With HSE06, we obtain for GdAg12Cd5AlSn5Te12Se12 in C2 a calculated Eg of 0.77 eV.
With HSE06, we obtain for La3GdW6O24 in C2 a calculated Eg of 4.95 eV.